DFT results

LDA predicts that the Rh-Pt-Ag compound RhPt4Ag3 (space group P3m1) has a density of states within about 0.2 eV of the Fermi level of 1.290 states/eV per atom and a largest spin moment on one atom of 0.001 μB.